Simulation summary

Nb (Im-3m) was studied in DFT-LDA (remark: doubtful), where its N(E) within ~0.4 eV of E_F equals 1.397 states/eV per atom.